Relaxed structures from a DFT study of a Si dangling bond (backed by three Si, a centre of the Pb family) near the interface of SiO2 on Si(001) (model 3)

They can include metastable forms and reference structures, such as a clean host or a free molecule. Learned potentials proposed many of the starting structures, and made any amorphous part.

A reaction's end (H9NO69Si133), relaxed in r2SCAN:
212
Lattice="10.8886 0 0 0 10.8886 0 0.5359 0.1607 30.0152" pbc="T T T"
O 2.814 8.186 0.145
O 8.322 2.699 0.236
Si 4.395 4.1 0.632
Si 1.658 7.095 0.6
Si 3.934 9.308 0.618
Si 1.288 1.278 0.709
Si 9.141 9.092 0.741
Si 7.249 1.558 0.763
Si 9.437 3.767 0.825
Si 7.453 7.372 0.761
Si 2.816 5.404 1.845
Si 5.578 8.203 1.936
Si 2.835 0.03 1.962
Si 5.678 2.767 2.049
Si 8.327 5.513 1.959
Si 0.093 8.202 1.963
Si 8.3 10.84 2.089
Si 0.045 2.61 2.17
Si 4.23 1.382 3.323
Si 1.487 4.081 3.317
Si 4.221 6.758 3.256
Si 1.458 9.565 3.34
Si 6.986 4.16 3.392
Si 9.716 6.786 3.37
Si 6.841 9.561 3.402
Si 9.63 1.261 3.513
Si 2.854 8.15 4.629
Si 2.857 2.735 4.687
Si 0.163 5.429 4.732
Si 5.559 5.466 4.715
Si 8.28 8.164 4.684
Si 5.534 0.038 4.758
Si 8.293 2.735 4.753
Si 0.146 10.843 4.81
Si 1.504 1.373 6.086
Si 6.916 1.39 6.104
Si 4.21 4.093 6.07
Si 9.681 4.073 6.093
Si 1.52 6.813 6.06
Si 6.93 6.821 6.076
Si 4.176 9.514 6.055
Si 9.631 9.492 6.104
Si 5.563 2.746 7.449
Si 8.298 5.44 7.422
Si 2.863 5.456 7.442
Si 11.019 8.143 7.43
Si 5.56 8.184 7.431
Si 2.841 10.882 7.432
Si 8.287 10.897 7.446
Si 0.14 2.715 7.46
Si 4.199 1.37 8.777
Si 9.652 1.36 8.824
Si 1.505 4.082 8.802
Si 6.943 4.094 8.805
Si 4.22 6.819 8.817
Si 9.666 6.783 8.787
Si 1.474 9.523 8.791
Si 6.91 9.549 8.802
Si 8.286 8.152 10.111
Si 5.544 10.93 10.15
Si 2.87 2.725 10.161
Si 8.288 2.732 10.185
Si 11.023 5.425 10.153
Si 5.594 5.453 10.167
Si 2.838 8.184 10.168
Si 11.021 10.877 10.168
Si 1.514 1.357 11.514
Si 6.873 1.4 11.539
Si 4.242 4.085 11.528
Si 9.671 4.09 11.543
Si 1.498 6.773 11.514
Si 6.959 6.814 11.525
Si 9.63 9.494 11.477
Si 4.186 9.587 11.518
Si 10.959 8.092 12.828
Si 5.573 8.217 12.807
Si 8.223 10.844 12.785
Si 11.056 2.714 12.859
Si 2.904 5.445 12.883
Si 8.316 5.457 12.918
Si 2.849 10.929 12.944
Si 5.56 2.778 12.983
Si 9.593 1.316 14.057
Si 1.431 9.441 14.127
Si 1.559 4.059 14.234
Si 4.276 6.878 14.198
Si 6.904 9.52 14.221
Si 6.96 4.168 14.346
Si 9.659 6.796 14.328
Si 4.201 1.414 14.379
Si 10.873 10.755 15.378
Si 8.373 2.682 15.522
Si 2.818 8.168 15.509
Si 11.095 5.4 15.597
Si 8.246 8.188 15.634
Si 5.612 10.897 15.631
Si 5.755 5.766 15.666
Si 3.04 2.976 15.768
O 1.034 0.891 16.114
Si 10.093 3.658 16.786
Si 4.04 9.633 16.834
Si 7.258 1.159 16.91
Si 4.201 4.639 16.881
Si 1.778 6.579 16.901
Si 9.381 9.764 16.882
Si 0.801 2.02 17.25
O 2.322 2.607 17.258
Si 6.883 7.164 17.264
O 2.997 5.623 17.443
H 3.105 10.662 17.356
O 8.344 10.923 17.429
H 9.675 4.035 18.148
O 6.718 2.001 18.201
O 4.976 4.012 18.168
O 1.065 7.236 18.223
O 9.972 9.004 18.213
Si 5.35 8.58 18.431
O 11.193 1.228 18.578
Si 6.277 3.397 18.891
O 7.517 4.453 18.913
O 9.537 6.438 18.932
Si 10.576 7.687 18.944
Si 7.954 6.022 19.123
O 5.993 9.856 19.265
H 2.657 10.437 19.305
H 2.33 8.843 19.395
O 4.918 7.465 19.572
N 2.937 9.573 19.751
Si 10.85 1.302 20.154
O 5.814 3.074 20.39
O 10.978 8.165 20.442
O 9.257 1.257 20.49
O 0.619 2.667 20.679
O 7.731 6.3 20.725
H 2.698 9.691 20.728
Si 5.62 10.411 20.748
O 4.576 0.76 20.83
O 0.579 10.842 20.82
O 3.221 2.958 21.029
Si 4.651 7.652 21.166
Si 4.68 2.325 21.258
O 6.969 0.145 21.37
O 1.606 5.013 21.378
Si 10.814 9.468 21.394
O 3.104 7.281 21.492
Si 8.532 0.317 21.611
Si 1.754 3.391 21.567
O 5.077 9.155 21.628
O 9.229 9.739 21.589
O 5.543 6.621 22.03
Si 7.049 6.069 22.183
Si 2.359 6.101 22.311
O 7.025 4.508 22.642
O 5.183 2.529 22.787
O 0.673 9.19 22.788
O 8.755 0.976 23.062
O 1.466 2.893 23.074
O 3.463 5.238 23.119
O 1.368 6.744 23.405
O 7.781 6.925 23.35
Si 6.206 3.484 23.608
H 1.948 3.277 23.814
Si 0.665 8.083 23.963
O 10.055 7.707 24.354
Si 8.09 1.191 24.512
O 7.186 2.533 24.471
O 5.354 4.375 24.661
Si 3.923 5.111 24.652
Si 8.595 7.181 24.723
O 7.198 10.77 24.91
O 1.414 8.677 25.245
O 2.757 4.187 25.313
O 4.031 6.565 25.334
O 9.315 1.417 25.543
O 8.705 5.772 25.531
O 7.937 8.326 25.671
O 5.428 8.819 25.722
Si 6.881 9.532 25.917
H 2.876 10.623 25.921
O 0.755 2.679 26.161
Si 4.538 7.649 26.427
Si 2.168 9.451 26.446
Si 2.037 3.553 26.613
Si 10.157 2.219 26.656
O 9.354 3.587 27.009
Si 8.964 5.164 27.009
O 3.245 8.387 27.069
O 3.116 2.599 27.34
O 5.287 4.138 27.419
O 6.933 10.165 27.416
O 5.403 6.819 27.529
O 1.635 4.775 27.582
O 1.093 9.946 27.552
O 5.378 1.43 27.731
O 10.181 6.014 27.695
O 10.361 1.18 27.889
O 7.601 5.34 27.852
Si 4.57 2.801 28.013
Si 6.015 5.43 28.103
Si 6.155 0.214 28.483
Si 0.58 5.516 28.554
Si 11.027 10.752 28.578
O 9.915 9.729 29.178
O 1.375 6.718 29.285
H 7.7 7.299 29.342
O 5.097 10.175 29.29
O 7.214 0.911 29.478
O 4.418 3.091 29.601
O 10.918 4.432 29.61
H 2.338 2.377 29.725
O 5.748 5.349 29.707
O 0.962 0.316 29.891

A reaction's end (H9NO69Si133), relaxed in r2SCAN:
212
Lattice="10.8886 0 0 0 10.8886 0 0.5359 0.1607 30.0152" pbc="T T T"
O 2.816 8.192 0.146
O 8.323 2.706 0.236
Si 4.408 4.105 0.627
Si 1.664 7.099 0.601
Si 3.935 9.315 0.621
Si 1.292 1.286 0.711
Si 9.145 9.099 0.737
Si 7.252 1.564 0.766
Si 9.44 3.772 0.825
Si 7.456 7.378 0.757
Si 2.824 5.408 1.84
Si 5.581 8.209 1.935
Si 2.835 0.035 1.965
Si 8.328 5.519 1.958
Si 0.095 8.207 1.962
Si 5.681 2.771 2.052
Si 8.302 10.844 2.089
Si 0.045 2.614 2.171
Si 4.23 1.387 3.325
Si 1.49 4.086 3.314
Si 4.224 6.762 3.254
Si 1.458 9.569 3.34
Si 6.987 4.166 3.392
Si 9.716 6.791 3.37
Si 6.842 9.566 3.402
Si 9.63 1.265 3.513
Si 2.853 8.153 4.627
Si 2.856 2.74 4.687
Si 0.164 5.433 4.729
Si 5.56 5.47 4.715
Si 8.28 8.168 4.684
Si 5.533 0.041 4.76
Si 8.293 2.739 4.753
Si 0.145 10.847 4.81
Si 1.5 1.378 6.085
Si 6.914 1.395 6.105
Si 4.209 4.097 6.069
Si 9.68 4.077 6.092
Si 1.52 6.816 6.058
Si 6.929 6.825 6.076
Si 4.172 9.517 6.056
Si 9.629 9.497 6.105
Si 5.56 2.75 7.449
Si 8.295 5.442 7.422
Si 2.861 5.46 7.441
Si 11.018 8.146 7.429
Si 5.556 8.186 7.431
Si 2.834 10.885 7.432
Si 8.283 10.9 7.446
Si 0.135 2.718 7.459
Si 4.195 1.373 8.773
Si 9.645 1.363 8.825
Si 1.501 4.084 8.798
Si 6.939 4.097 8.807
Si 4.216 6.822 8.818
Si 9.664 6.786 8.784
Si 1.465 9.528 8.795
Si 6.905 9.552 8.801
Si 11.021 5.429 10.148
Si 8.282 8.153 10.108
Si 5.537 10.933 10.147
Si 2.862 2.724 10.155
Si 8.278 2.731 10.189
Si 5.589 5.455 10.172
Si 2.837 8.192 10.166
Si 11.006 10.878 10.174
Si 1.512 1.352 11.51
Si 6.859 1.398 11.544
Si 4.232 4.08 11.525
Si 9.67 4.091 11.535
Si 1.493 6.783 11.505
Si 6.957 6.821 11.525
Si 9.605 9.499 11.488
Si 4.183 9.593 11.521
Si 11.054 2.711 12.846
Si 10.953 8.101 12.82
Si 5.579 8.232 12.811
Si 8.183 10.834 12.809
Si 2.901 5.455 12.869
Si 8.315 5.456 12.908
Si 5.534 2.764 12.989
Si 2.845 10.93 12.951
Si 9.582 1.313 14.038
Si 1.426 9.441 14.13
Si 1.554 4.069 14.206
Si 4.284 6.883 14.18
Si 6.948 4.159 14.318
Si 9.657 6.802 14.312
Si 6.851 9.537 14.286
Si 4.183 1.403 14.413
Si 10.859 10.761 15.367
Si 8.34 2.662 15.492
Si 2.807 8.141 15.494
Si 11.089 5.397 15.57
Si 5.768 5.762 15.638
Si 8.259 8.194 15.632
Si 5.516 10.877 15.749
Si 3.023 3.002 15.755
O 1.009 0.924 16.097
Si 10.029 3.686 16.739
Si 7.255 1.146 16.916
Si 4.231 4.638 16.868
Si 1.786 6.546 16.88
Si 9.398 9.754 16.896
Si 3.93 9.518 16.979
Si 0.734 2.074 17.214
O 2.241 2.691 17.226
Si 6.945 7.11 17.253
O 3.021 5.612 17.424
O 8.341 10.903 17.428
H 1.9 10.594 17.61
N 2.724 10.172 18.009
O 5.058 4.057 18.148
H 9.628 4.071 18.102
O 6.825 2.034 18.219
O 1.064 7.176 18.19
O 10.002 8.999 18.224
H 4.561 1.321 18.341
H 3.943 1.723 18.274
Si 5.404 8.481 18.401
O 11.151 1.259 18.535
Si 6.328 3.412 18.902
Si 10.631 7.682 18.949
H 2.973 10.648 18.864
O 7.566 4.461 18.992
O 9.566 6.449 18.981
Si 7.993 6.031 19.158
O 5.941 9.81 19.253
O 4.845 7.449 19.563
Si 10.891 1.248 20.128
O 5.825 3.066 20.383
O 11.072 8.133 20.438
O 9.308 1.17 20.504
O 0.645 2.606 20.684
O 7.715 6.364 20.741
O 0.699 10.787 20.719
O 4.65 0.734 20.849
Si 5.651 10.357 20.759
O 3.241 2.913 21.024
Si 4.586 7.614 21.158
Si 4.709 2.305 21.258
O 1.591 4.947 21.398
Si 10.957 9.442 21.379
O 7.045 10.85 21.379
O 3.049 7.233 21.474
Si 8.599 0.233 21.633
Si 1.773 3.329 21.576
O 4.944 9.144 21.573
O 9.376 9.702 21.644
O 5.513 6.626 22.029
Si 7.028 6.096 22.19
Si 2.328 6.056 22.316
O 7.025 4.528 22.63
O 5.212 2.522 22.784
O 0.817 9.177 22.778
O 8.75 0.951 23.063
O 1.508 2.817 23.082
O 3.459 5.223 23.119
O 1.339 6.694 23.417
O 7.727 6.951 23.374
Si 6.223 3.495 23.602
H 1.978 3.218 23.822
Si 0.68 8.07 23.946
O 10.031 7.766 24.252
Si 8.097 1.195 24.512
O 7.215 2.552 24.459
Si 3.929 5.111 24.65
O 5.364 4.379 24.653
Si 8.604 7.215 24.707
O 7.191 10.788 24.924
O 2.772 4.184 25.319
O 4.038 6.568 25.325
O 1.38 8.612 25.279
O 9.325 1.42 25.538
O 8.759 5.809 25.513
O 7.965 8.351 25.679
O 5.446 8.815 25.72
Si 6.891 9.54 25.925
H 2.842 10.595 25.858
O 0.765 2.681 26.156
Si 4.544 7.651 26.421
Si 2.156 9.434 26.434
Si 10.165 2.228 26.649
Si 2.044 3.554 26.616
O 9.367 3.604 26.989
Si 8.981 5.183 26.99
O 3.255 8.396 27.062
O 3.119 2.599 27.347
O 5.292 4.138 27.413
O 6.937 10.165 27.426
O 5.398 6.819 27.529
O 1.1 9.957 27.547
O 1.637 4.776 27.582
O 5.383 1.432 27.727
O 10.188 6.025 27.702
O 7.606 5.355 27.814
O 10.365 1.192 27.886
Si 4.576 2.802 28.012
Si 6.024 5.431 28.092
Si 6.157 0.219 28.487
Si 0.587 5.52 28.556
Si 11.033 10.763 28.573
O 9.922 9.74 29.176
O 1.384 6.721 29.286
H 7.703 7.301 29.339
O 5.097 10.184 29.295
O 7.215 0.919 29.48
O 4.43 3.093 29.6
O 10.923 4.436 29.612
H 2.348 2.392 29.736
O 5.771 5.344 29.698
O 0.971 0.328 29.883

A reaction's end (H9NO69Si133), relaxed in r2SCAN:
212
Lattice="10.8886 0 0 0 10.8886 0 0.5359 0.1607 30.0152" pbc="T T T"
O 2.816 8.196 0.142
O 8.321 2.708 0.233
Si 4.409 4.105 0.626
Si 1.664 7.102 0.597
Si 3.937 9.317 0.615
Si 1.292 1.288 0.709
Si 9.146 9.1 0.737
Si 7.253 1.563 0.76
Si 9.436 3.775 0.824
Si 7.456 7.38 0.757
Si 2.824 5.411 1.837
Si 5.58 8.212 1.933
Si 2.837 0.039 1.961
Si 5.682 2.772 2.05
Si 8.327 5.522 1.958
Si 0.097 8.209 1.961
Si 8.303 10.847 2.086
Si 0.044 2.616 2.168
Si 4.23 1.391 3.322
Si 1.489 4.09 3.31
Si 4.222 6.767 3.253
Si 1.459 9.574 3.338
Si 6.986 4.169 3.391
Si 9.716 6.795 3.369
Si 6.842 9.57 3.399
Si 9.628 1.27 3.512
Si 2.853 8.159 4.627
Si 2.855 2.745 4.683
Si 0.164 5.438 4.728
Si 5.558 5.475 4.714
Si 8.28 8.173 4.682
Si 5.533 0.046 4.757
Si 8.292 2.744 4.753
Si 0.145 10.852 4.808
Si 1.499 1.386 6.082
Si 6.912 1.4 6.104
Si 4.206 4.103 6.068
Si 9.679 4.084 6.091
Si 1.518 6.823 6.058
Si 6.928 6.831 6.073
Si 4.173 9.525 6.054
Si 9.628 9.503 6.103
Si 5.556 2.756 7.447
Si 2.859 5.467 7.44
Si 8.294 5.451 7.42
Si 5.557 8.194 7.429
Si 11.015 8.152 7.429
Si 2.834 10.894 7.429
Si 8.283 10.907 7.444
Si 0.136 2.727 7.458
Si 4.189 1.383 8.775
Si 9.646 1.372 8.821
Si 1.499 4.095 8.801
Si 6.936 4.105 8.801
Si 4.215 6.831 8.815
Si 9.661 6.795 8.787
Si 1.466 9.537 8.789
Si 6.905 9.56 8.801
Si 8.281 8.163 10.113
Si 5.533 10.94 10.144
Si 2.861 2.739 10.162
Si 8.277 2.743 10.182
Si 11.018 5.439 10.152
Si 5.588 5.464 10.167
Si 2.834 8.2 10.163
Si 11.011 10.89 10.168
Si 1.507 1.367 11.513
Si 6.856 1.411 11.532
Si 4.23 4.102 11.531
Si 9.662 4.101 11.535
Si 1.491 6.797 11.508
Si 6.951 6.825 11.525
Si 9.617 9.511 11.482
Si 4.179 9.6 11.52
Si 10.961 8.12 12.828
Si 5.565 8.227 12.811
Si 8.192 10.853 12.786
Si 11.037 2.717 12.85
Si 2.898 5.477 12.88
Si 8.312 5.467 12.912
Si 2.841 10.94 12.948
Si 5.543 2.783 12.981
Si 9.566 1.321 14.049
Si 1.432 9.458 14.145
Si 1.535 4.087 14.199
Si 4.267 6.908 14.214
Si 6.88 9.53 14.24
Si 6.95 4.17 14.329
Si 9.658 6.818 14.31
Si 4.186 1.422 14.392
Si 10.861 10.779 15.373
Si 8.353 2.689 15.519
Si 2.831 8.218 15.546
Si 11.095 5.43 15.577
Si 5.759 5.766 15.649
Si 8.262 8.208 15.629
Si 3.013 3.023 15.727
Si 5.587 10.901 15.669
O 0.98 0.996 16.046
Si 10.05 3.718 16.763
Si 7.257 1.159 16.921
Si 4.204 4.647 16.864
Si 1.79 6.593 16.886
Si 4.04 9.661 16.95
Si 9.398 9.772 16.899
Si 0.745 2.089 17.216
O 2.272 2.681 17.222
Si 6.934 7.118 17.239
O 3.009 5.636 17.428
O 8.346 10.923 17.435
H 3.153 0.904 17.601
N 3.182 10.822 17.865
O 4.979 3.99 18.138
H 9.641 4.091 18.126
O 6.728 1.99 18.224
O 1.063 7.221 18.206
O 9.979 8.999 18.229
Si 5.419 8.507 18.404
H 2.372 10.576 18.411
O 11.165 1.259 18.531
Si 6.274 3.392 18.889
O 7.515 4.444 18.921
O 9.548 6.425 18.94
Si 10.593 7.672 18.946
Si 7.971 6.006 19.123
O 6.022 9.786 19.271
O 4.858 7.454 19.553
H 2.53 8.805 19.718
H 2.722 9.469 19.988
Si 10.874 1.245 20.121
O 5.803 3.098 20.39
O 11.001 8.109 20.449
O 9.288 1.174 20.488
O 0.631 2.594 20.695
O 7.72 6.308 20.716
Si 5.651 10.372 20.743
O 0.655 10.768 20.703
O 4.649 0.748 20.805
O 3.226 2.907 21.045
Si 4.605 7.619 21.152
Si 4.699 2.304 21.256
O 1.582 4.939 21.416
Si 10.908 9.43 21.379
O 7.02 10.894 21.405
O 3.077 7.2 21.476
Si 8.579 0.251 21.632
Si 1.757 3.319 21.591
O 4.946 9.155 21.562
O 9.334 9.708 21.649
O 5.541 6.64 22.026
Si 7.043 6.077 22.177
Si 2.343 6.04 22.324
O 7.021 4.515 22.633
O 5.212 2.506 22.783
O 0.791 9.167 22.764
O 8.766 0.969 23.06
O 1.484 2.81 23.097
O 3.472 5.201 23.122
O 7.773 6.932 23.344
O 1.367 6.698 23.424
Si 6.22 3.48 23.603
H 1.959 3.208 23.834
Si 0.692 8.069 23.945
O 10.054 7.748 24.282
Si 8.104 1.192 24.509
O 7.214 2.542 24.464
O 5.366 4.36 24.662
Si 3.935 5.098 24.656
Si 8.614 7.199 24.699
O 7.204 10.777 24.911
O 2.771 4.181 25.325
O 4.047 6.559 25.324
O 1.406 8.641 25.258
O 9.328 1.414 25.541
O 8.75 5.793 25.51
O 7.96 8.336 25.661
O 5.445 8.812 25.714
Si 6.894 9.533 25.913
H 2.865 10.609 25.887
O 0.767 2.678 26.161
Si 4.548 7.646 26.417
Si 2.169 9.441 26.436
Si 2.046 3.55 26.622
Si 10.167 2.223 26.652
O 9.367 3.597 26.993
Si 8.981 5.176 26.989
O 3.259 8.389 27.059
O 3.123 2.594 27.351
O 5.293 4.138 27.415
O 6.94 10.162 27.414
O 5.406 6.819 27.526
O 1.102 9.951 27.545
O 1.642 4.772 27.59
O 5.39 1.432 27.724
O 10.191 6.022 27.691
O 7.609 5.351 27.819
O 10.368 1.187 27.889
Si 4.58 2.8 28.012
Si 6.027 5.431 28.092
Si 6.163 0.215 28.479
Si 0.587 5.522 28.554
Si 11.038 10.758 28.573
O 9.926 9.737 29.176
O 1.381 6.725 29.283
H 7.704 7.304 29.339
O 5.102 10.181 29.287
O 7.22 0.913 29.475
O 4.434 3.091 29.601
O 10.918 4.443 29.611
H 2.343 2.397 29.734
O 5.771 5.346 29.698
O 0.978 0.324 29.881

A reaction's end (H9NO69Si133), relaxed in r2SCAN:
212
Lattice="10.8886 0 0 0 10.8886 0 0.5359 0.1607 30.0152" pbc="T T T"
O 2.814 8.186 0.145
O 8.321 2.699 0.236
Si 4.395 4.1 0.632
Si 1.658 7.095 0.6
Si 3.934 9.308 0.618
Si 1.288 1.278 0.71
Si 9.141 9.092 0.741
Si 7.25 1.557 0.763
Si 9.437 3.766 0.824
Si 7.453 7.372 0.761
Si 2.816 5.404 1.845
Si 5.578 8.204 1.936
Si 2.835 0.03 1.962
Si 5.678 2.766 2.049
Si 8.327 5.513 1.959
Si 0.093 8.202 1.964
Si 8.3 10.84 2.089
Si 0.045 2.609 2.17
Si 4.23 1.382 3.323
Si 1.487 4.081 3.317
Si 4.221 6.757 3.255
Si 1.458 9.565 3.34
Si 6.986 4.16 3.392
Si 9.716 6.785 3.371
Si 6.841 9.561 3.402
Si 9.63 1.261 3.513
Si 2.854 8.15 4.629
Si 2.857 2.735 4.687
Si 0.163 5.429 4.731
Si 5.56 5.466 4.715
Si 8.28 8.164 4.684
Si 5.534 0.038 4.759
Si 8.293 2.735 4.753
Si 0.146 10.844 4.81
Si 1.504 1.373 6.086
Si 6.916 1.39 6.104
Si 4.21 4.093 6.07
Si 9.681 4.073 6.093
Si 1.521 6.813 6.06
Si 6.93 6.821 6.076
Si 4.176 9.514 6.055
Si 9.631 9.493 6.104
Si 5.562 2.746 7.449
Si 8.298 5.44 7.421
Si 2.863 5.456 7.442
Si 11.019 8.143 7.43
Si 5.56 8.184 7.431
Si 2.841 10.882 7.432
Si 8.287 10.897 7.446
Si 0.14 2.715 7.46
Si 4.199 1.37 8.777
Si 9.652 1.36 8.823
Si 1.505 4.082 8.802
Si 6.943 4.094 8.804
Si 4.22 6.819 8.817
Si 9.666 6.783 8.787
Si 1.474 9.523 8.791
Si 6.91 9.549 8.802
Si 8.287 8.152 10.111
Si 5.544 10.93 10.15
Si 2.87 2.725 10.161
Si 8.288 2.733 10.185
Si 11.023 5.425 10.153
Si 5.594 5.454 10.167
Si 2.838 8.184 10.168
Si 11.021 10.878 10.168
Si 1.514 1.357 11.514
Si 6.874 1.4 11.539
Si 4.242 4.086 11.528
Si 9.671 4.09 11.543
Si 1.498 6.773 11.514
Si 6.959 6.814 11.524
Si 9.63 9.494 11.477
Si 4.186 9.587 11.517
Si 10.959 8.092 12.828
Si 5.573 8.217 12.807
Si 8.223 10.844 12.785
Si 11.056 2.714 12.859
Si 2.904 5.445 12.883
Si 8.317 5.457 12.918
Si 2.849 10.929 12.944
Si 5.56 2.779 12.983
Si 9.593 1.316 14.057
Si 1.431 9.441 14.127
Si 1.559 4.059 14.233
Si 4.276 6.878 14.197
Si 6.904 9.52 14.221
Si 6.96 4.169 14.346
Si 9.659 6.797 14.328
Si 4.201 1.414 14.379
Si 10.873 10.755 15.378
Si 8.373 2.682 15.521
Si 2.818 8.168 15.508
Si 11.095 5.4 15.597
Si 8.246 8.188 15.634
Si 5.612 10.897 15.63
Si 5.755 5.766 15.666
Si 3.04 2.976 15.767
O 1.034 0.892 16.113
Si 10.093 3.658 16.785
Si 4.041 9.632 16.834
Si 7.258 1.159 16.91
Si 4.2 4.64 16.881
Si 1.777 6.579 16.901
Si 9.381 9.764 16.882
Si 0.801 2.02 17.251
O 2.322 2.608 17.257
Si 6.883 7.165 17.264
O 2.996 5.623 17.442
H 3.106 10.661 17.356
O 8.344 10.923 17.43
H 9.673 4.034 18.148
O 6.718 2.001 18.201
O 4.975 4.012 18.167
O 1.065 7.237 18.223
O 9.972 9.004 18.213
Si 5.35 8.579 18.431
O 11.193 1.228 18.577
Si 6.277 3.397 18.89
O 7.517 4.454 18.912
O 9.537 6.438 18.932
Si 10.576 7.687 18.944
Si 7.954 6.022 19.123
O 5.993 9.855 19.264
H 2.66 10.437 19.305
H 2.328 8.843 19.385
O 4.92 7.465 19.574
N 2.936 9.57 19.747
Si 10.85 1.303 20.154
O 5.813 3.075 20.39
O 10.979 8.166 20.441
O 9.257 1.259 20.49
O 0.619 2.669 20.677
O 7.73 6.3 20.725
H 2.695 9.683 20.724
Si 5.621 10.412 20.747
O 4.575 0.761 20.828
O 0.579 10.842 20.821
O 3.221 2.958 21.031
Si 4.652 7.653 21.168
Si 4.68 2.325 21.257
O 6.969 0.148 21.369
O 1.606 5.014 21.377
Si 10.813 9.468 21.393
O 3.105 7.282 21.493
Si 8.532 0.318 21.61
Si 1.754 3.392 21.566
O 5.077 9.157 21.628
O 9.228 9.739 21.586
O 5.544 6.623 22.032
Si 7.05 6.07 22.183
Si 2.359 6.101 22.311
O 7.025 4.509 22.643
O 5.184 2.527 22.786
O 0.67 9.19 22.788
O 8.755 0.975 23.062
O 1.463 2.894 23.073
O 3.463 5.238 23.119
O 7.785 6.925 23.35
O 1.368 6.745 23.404
Si 6.207 3.484 23.608
H 1.947 3.275 23.813
Si 0.666 8.084 23.964
O 10.057 7.706 24.36
Si 8.09 1.191 24.512
O 7.187 2.533 24.47
O 5.353 4.373 24.661
Si 3.923 5.111 24.653
Si 8.596 7.181 24.725
O 7.198 10.77 24.91
O 1.418 8.678 25.244
O 2.757 4.186 25.313
O 4.031 6.563 25.336
O 9.315 1.416 25.542
O 8.703 5.772 25.532
O 7.937 8.327 25.671
O 5.428 8.818 25.721
Si 6.881 9.531 25.917
H 2.878 10.624 25.925
O 0.755 2.678 26.161
Si 4.538 7.648 26.427
Si 2.17 9.451 26.447
Si 2.037 3.552 26.614
Si 10.157 2.218 26.656
O 9.354 3.587 27.009
Si 8.964 5.163 27.009
O 3.246 8.386 27.07
O 3.117 2.599 27.341
O 5.287 4.139 27.419
O 6.932 10.165 27.416
O 5.405 6.82 27.529
O 1.635 4.775 27.582
O 1.093 9.945 27.552
O 5.378 1.431 27.731
O 10.18 6.013 27.695
O 10.361 1.179 27.889
O 7.602 5.339 27.854
Si 4.57 2.801 28.013
Si 6.016 5.43 28.104
Si 6.154 0.214 28.483
Si 0.58 5.516 28.554
Si 11.027 10.752 28.578
O 9.916 9.729 29.179
O 1.375 6.718 29.286
H 7.7 7.299 29.343
O 5.096 10.175 29.29
O 7.214 0.91 29.478
O 4.419 3.091 29.602
O 10.918 4.431 29.609
H 2.339 2.379 29.727
O 5.747 5.35 29.707
O 0.964 0.317 29.889
